crystal & space group & case & theory & remark & result \\
\hline
reaction Sc(Me-amd)Cp2(g) + 3 AlH3(N(CH3)3)(g) → Al3Sc(s) + 30/11 CpH(g) + 24/11 N(CH3)3(g) + 31/11 HCN(g) + 89/11 H2(g) & - & Me-amd: N,N'-dimethylacetamidinate & rev-vdW-DF2 & this method missed its lab check, putting depositions too far uphill & ΔE_rxn (electronic) 8.96 eV; reaction free energy at 200 °C with each gas at 1 bar 0.25 eV; reaction free energy at 300 °C with each gas at 1 bar -1.30 eV; reaction free energy at 400 °C with each gas at 1 bar -2.85 eV \\
monoclinic HfO2 & P21/c & C on O's site next to Sc on Hf's site, charge +2, spin 1/2, on the O site with 3 Hf at a mean 2.08 Å, about C1 symmetry, nucleus: Hf with 7 O at 2.07 to 2.21 Å, 2.9 Å from the atom with the most spin & PBEsol on HSE06 geometries & the isotropic part lacks core polarization & isotropic component of the ¹⁷⁷Hf hyperfine tensor 19.9 MHz; dipolar ¹⁷⁷Hf hyperfine coupling constant T (A∥ = a_iso + 2T) 2.33 MHz \\
amorphous InGaZnO_x (In/Ga/Zn molar ratio 5/1/6) & - & Ga atom (bonded to 5 O; to 4 O without the defect; 2.59 Å from the defect) at interstitial H (charge -1; as a hydroxyl; nearest metals Zn at 2.4 Å, Zn at 2.4 Å, Zn at 2.4 Å, Ga at 2.6 Å and In at 2.7 Å) & DFT (r2SCAN) & such values missed their lab check; a learned potential made the glass; it may ionize in a larger cell; metals trap two of the electrons, and in HSE06 such forms are almost never as stable as charge +1; includes a lasting rearrangement of the glass & C_Q(⁷¹Ga) -18.6 MHz; asymmetry parameter η of the electric field gradient tensor 0.53 \\
the reaction cyclo[CCH(O)CHCHCH]* → cyclo[CCHCHCHCH]* + O* on Cu(111) & - & - & optB88-vdW//rev-vdW-DF2 & not checked against measurements & reaction energy at infinite separation of the adsorbed species -0.16 eV \\
argutite (GeO2) & - & (Al_{Ge}–Va_{O}) defect complex, charge 0, spin 1/2, about C2v symmetry, nucleus: Ge with 6 O at 1.86 to 1.93 Å, 3.41 Å from the atom with the most spin & r²SCAN on HSE06 geometries & this charge is never the stable one & ⁷³Ge quadrupolar coupling constant 12.7 MHz; Voronoi atomic spin population ρ 0.021 electrons \\
the reaction CH3C(O)O* + O* → CH2C(O)O* + OH* on Pt(111) & - & - & harmonic transition-state theory on rev-vdW-DF2 & this method missed its lab check on barriers & 200 °C forward rate constant per site at unit coverages, log10(k/s⁻¹) -5.5; 300 °C forward rate constant per site at unit coverages, log10(k/s⁻¹) -2.5; 400 °C forward rate constant per site at unit coverages, log10(k/s⁻¹) -0.3; log10(k_rev/s⁻¹) at 300 °C, per site at unit coverages 3.8 \\
monoclinic Ga2O3 & - & (Li_{Ga}–N_{O}) defect complex, charge +2, spin 1/2, on the Ga site with 4 O at a mean 1.84 Å and the O site with 3 Ga at a mean 1.87 Å, about C1 symmetry, nucleus: Ga with 4 O at 1.83 to 1.88 Å, 5.49 Å from the atom with the most spin & hybrid DFT (HSE06) & - & e²qQ/h for ⁶⁹Ga 14.6 MHz; ηQ 0.36; Voronoi atomic spin population ρ 0.001 electrons; p-orbital spin population in the atom's PAW sphere 0.001 electrons \\
interstitial C near the interface between nitrided SiO2 and the (11-20) face of 4H-SiC & - & 4H-SiC side of interface 2, 0.9 Å deep, C_1Si_2 in the +2 state, Si_4 in the -2 state & hybrid DFT (HSE06) & one site in one model; the defect moves or rebonds away from this site; not converged with the cell's size; this method missed its lab check & trap energy ET − EV for the 0/-2 transition, with EV of 4H-SiC 2.24 eV; 0/-2 charge-transition level with respect to the 4H-SiC CBM, positive below it 0.90 eV; thermodynamic transition level ε(0/-2) relative to the valence band maximum of amorphous SiO2 4.83 eV; energy from the 0/-2 transition level up to the amorphous SiO2 CBM 2.64 eV \\
GaP & - & (Cd_{Ga}–Si_{Ga}) defect complex, defect charge 0, Cs point symmetry & HSE06 at r²SCAN's lattice & - & average Si–P bond length (4 bonds of the defect Si, 64-site supercell, single k-point) 2.273 Å \\
MoH2(EtCp)2 adsorbed on Mo(110) precovered with 1.7 (EtCp) per nm² & - & surface cell area 1.75 nm² & r²SCAN+rVV10//rev-vdW-DF2 & the same calculation in rev-vdW-DF2 missed its lab check on clean surfaces; an adsorbate's ring lies on the surface, and has nearly left its metal; it may split as it lands & adsorption energy difference from the bare surface (positive if weaker) 0.82 eV \\
zinc-blende Si0.5Ge0.5 & F-43m, cubic & (Va_{Ge}–O_{i}) defect complex, alloy with ordered site occupancy, spin-only moment 1 μ_B at charge state -1, 0 μ_B at charge state -2 & DFT (r2SCAN) & the same atoms are lower as another defect; such values missed their lab check & reorganisation energy λ for q = -1, starting at the q = -2 equilibrium geometry 0.12 eV; Huang–Rhys factor S for relaxation in charge state -1 from the geometry of charge state -2 8.6; effective phonon energy ħΩ in charge state -1, along the -1/-2 configuration coordinate 14 meV; reorganisation energy λ for q = -2, starting at the q = -1 equilibrium geometry 0.13 eV; Huang–Rhys factor S for relaxation in charge state -2 from the geometry of charge state -1 8.9; effective phonon energy ħΩ in charge state -2, along the -1/-2 configuration coordinate 15 meV \\
a-In-Ga-O (cation ratio In:Ga = 2:1) & - & H atom (neighbours Ga at 1.74 Å (which has 5 O), In at 1.90 Å (4 O); nearest O at 2.63 and 2.66 Å) at an O vacancy holding one H (charge -1; as H on metal; the missing O was bonded to 2 In and 1 Ga; nearest metals Ga at 1.8 Å, In at 2.0 Å, In at 2.4 Å, In at 3.4 Å and In at 3.5 Å) & DFT (r2SCAN) & such values missed their lab check, which had only other elements; a learned potential made the glass; it may ionize in a larger cell; metals trap two of the electrons, and in HSE06 such forms are almost never as stable as charge +1; includes a lasting rearrangement of the glass & C_Q (e²qQ/h) of ²H 0.057 MHz; asymmetry parameter η of the electric field gradient tensor 0.20 \\
La,Ta-codoped polar orthorhombic ZrO2 (Pca2₁) with 6.25% La and 6.25% Ta on the cation sites & - & Zr28La2Ta2O64 SQS (one configuration), (001) film strained biaxially by -2%, collective polarization reversal with role reversal of polar and spacer layers & DFT (LDA) & the same calculation in r2SCAN+rVV10 missed its lab check; real films switch at far lower fields & forward-switching intrinsic Ec, from the steepest gradient of the energy–polarization path 7.0 MV/cm; Ec,int from the path's maximum slope, backward direction 8.1 MV/cm \\
one P atom on free-standing monolayer h-BN with a single B vacancy whose 3 rim atoms are replaced by O & - & - & HSE06-D3(BJ) on r²SCAN+rVV10 geometries & r2SCAN+rVV10 missed the one such barrier measured; bonds of the sheet break open; partly strain, at r2SCAN+rVV10's lattice constant & transition-state energy ETS for penetration (isolated-atom reference) 2.20 eV; saddle-point energy for passage through the sheet, relative to the pristine-sheet adatom 2.37 eV \\
SiO2(101) (α-cristobalite, 4.9 single silanols/nm²) & - & reaction O-Ta(NMe2)4* → O-TaH(NMe2)3* + MeN=CH2 (β-hydride elimination; following O-H* + Ta(NMe2)5 → O-Ta(NMe2)4* + HNMe2; the grafted Ta is bonded to one O of the surface), 1.63 nm² supercell & r²SCAN+rVV10 & - & ΔZPE (reactants → separated products) -0.18 eV \\
CF2C(O)CHC(CF3)O* → CF2C(O)CC(CF3)O* + H* on Al/Cu-terminated η2-CuAl(001) (axes b < c < a) & - & - & harmonic transition-state theory on optB88-vdW//rev-vdW-DF2 & the same calculation in rev-vdW-DF2 missed its lab check on barriers & log10 of the rate constant of the forward reaction in s⁻¹ at 200 °C -3.7; log10 of the rate constant of the forward reaction in s⁻¹ at 300 °C -0.7; log10 of the rate constant of the forward reaction in s⁻¹ at 400 °C 1.5; log10(k_rev/s⁻¹) at 300 °C, per site at unit coverages 3.4 \\
MgAl2O4 spinel & Fd-3m, cubic & Cd_{Mg} defect & hybrid DFT (HSE06) & this charge state isn't settled & shortest Cd–O bond length, q = 0 2.06 Å; displacement of Cd from the lattice site in charge state 0 0.00 Å \\
OH-functionalized amorphous InGaZnO4 (6.9 groups/nm²) & - & reaction OH* + MeOH → OMe* + H2O (surface group's replacement), 1.16 nm² supercell & transition-state theory on r²SCAN+rVV10 & not checked against measurements; one patch of a glass that a learned potential made; the barrier may be largely the molecule's release from another site; the products lie above the transition state & log10 of the reaction rate per free site (s⁻¹) from the gas phase at 1 Torr and 200 °C 4.4; log10 of the reaction rate per free site (s⁻¹) from the gas phase at 1 Torr and 300 °C 3.6; log10 of the reaction rate per free site (s⁻¹) from the gas phase at 1 Torr and 400 °C 3.1; decadic logarithm of the unimolecular rate constant (s⁻¹) for reaction of the adsorbed complex at 100 °C 3.8; decadic logarithm of the unimolecular rate constant (s⁻¹) for reaction of the adsorbed complex at 200 °C 5.4; decadic logarithm of the unimolecular rate constant (s⁻¹) for reaction of the adsorbed complex at 300 °C 6.5 \\
wurtzite GaN & P63mc & F on N's site next to P on N's site, charge +1, spin 1/2, about C1 symmetry, nucleus: Ga with 2 N at 1.92 Å and 1 P at 2.23 Å, with the most spin & r²SCAN on HSE06 geometries & this charge is never the stable one & e²qQ/h for ⁶⁹Ga 38.7 MHz; Voronoi atomic spin population ρ 0.313 electrons \\
protolytic elimination of HCl from InH2Cl + H2 to form InH3 in the gas phase & - & - & PW6B95-D3(BJ)//ωB97X-D3(BJ) & the same calculation in ωB97M-V missed its lab check on activation energies & enthalpy of the singlet transition state relative to the separated reactants at 298 K 119.8 kJ mol⁻¹ \\
gas-phase dissociative ionization e⁻ + LaH(OiPr)2 → LaH(OiPr)⁺ + OiPr + 2 e⁻ & - & - & B2GP-PLYP-D3(BJ)//ωB97X-D3(BJ) & not checked against measurements & reaction threshold energy from thermochemistry at 0 K 9.96 eV \\
m-ZrO2 & - & Ni_{Zr} defect, charge -2, spin 1, about C1 symmetry, nucleus: O with 2 Zr at 2.00 to 2.03 Å and 1 Ni at 2.04 Å, 2.04 Å from the atom with the most spin & hybrid DFT (HSE06) & - & ¹⁷O HFC principal value Aii (lowest in magnitude) -14.1 MHz; ¹⁷O principal hyperfine coupling constant (middle by magnitude) -14.5 MHz; ¹⁷O A-tensor eigenvalue of largest magnitude -30.6 MHz; core-polarization contribution to the ¹⁷O isotropic hyperfine coupling constant 3.66 MHz \\
bare β-Si3N4(0001) & - & reaction BCl3 → BCl2* + Cl* (dissociative adsorption), 1.50 nm² supercell & r²SCAN+rVV10 & this method missed its lab check on barriers; no saddle was found; the barrier from the intact adsorbed state is unknown & forward activation energy Ea (from the initial state) 0.00 eV \\
a-Ga-Zn-O (cation ratio Ga:Zn = 1:5) & - & O atom (bonded to 3 Zn at 1.91 to 1.96 Å), quenched sample no. 4, free of defects & r²SCAN with semicore states & such values missed their lab check; a learned potential made the glass & ¹⁷O quadrupolar coupling constant C_Q 3.75 MHz \\
the reaction CH3CH2OH* → CH3CH2O* + H* on Ru(0001) precovered with 1.3 hfac per nm² & - & 1.59 nm² cell, hfac: hexafluoroacetylacetonate & optB88-vdW//rev-vdW-DF2 & the same calculation in rev-vdW-DF2 missed its lab check on clean surfaces' barriers; the barrier may be too high, as the path starts above the reactants' lowest state; the clean surface's cell may differ in width & transition-state destabilisation relative to the clean surface, both energies referenced to the gas (positive = less stable) -0.06 eV \\
Ir(CH2CHCHCH2)Cp adsorbed on Ir(111) precovered with 1.9 (Cp) per nm² & - & 1.61 nm² cell & r²SCAN+rVV10//rev-vdW-DF2 & the same calculation in rev-vdW-DF2 missed its lab check on clean surfaces; the layer has a lower arrangement that the search missed & formation energy (against Ir(CH2CHCHCH2)Cp(g)) -1.11 eV \\
gaseous SiMe2(CF3) & - & name: dimethyl(trifluoromethyl)silicon & binary-encounter-Bethe (BEB) theory on Hartree-Fock orbitals with an ωB97M-V threshold & this method missed its lab check & peak electron-impact total ionization cross section (TICS) 12.5 Å² \\
Au & Fm-3m & Hf migration by the vacancy mechanism, on Au's site, paired with a vacancy of Au & PBEsol on r²SCAN geometries & the same calculation in r2SCAN missed its lab check on differences between solutes & activation energy of diffusion with equilibrium vacancies 2.13 eV; Ea for diffusion at constant cv 1.47 eV \\
elementary step H2O(ads) + Cl(ads) → HCl(ads) + OH(ads) on D023-ZrAl3(110) (Al termination) & - & - & rev-vdW-DF2 & not checked against measurements & reaction energy at infinite separation of the adsorbed species 0.48 eV \\
AlN, layered hexagonal, buckling suppressed by constraint, cation-site dopants Zn (4.17%) and Ge (4.17%) & - & stress-free, Al44Zn2Ge2N48 SQS supercell, one configuration & r²SCAN+rVV10 & - & effective coordination number of N 4.6; average bond length of N 1.946 Å \\
one O2 molecule on a suspended 1H-MoS2 monolayer with a nanopore of one ring, three Mo and three S columns missing & - & bond-broken, chemisorbed state & HSE06-D3(BJ) on r²SCAN+rVV10 geometries & one such state, which may not be the lowest & total magnetization 2 Bohr magnetons; magnitude of the largest atomic moment opposing the main one, in its PAW sphere 0.13 Bohr magnetons; largest on-site moment in the PAW sphere, magnitude 0.81 Bohr magnetons; calculated Eg at Γ (72-atom periodic sheet) 0.77 eV \\
rutile SnO2 & - & Cu_{Sn} defect, charge 0, spin 3/2, about C2v symmetry, nucleus: Sn with 6 O at 2.05 to 2.08 Å, 3.58 Å from the atom with the most spin, mean of 2 alike & PBEsol on HSE06 geometries & the ground state is unsure & Voronoi atomic spin population ρ 0.002 electrons \\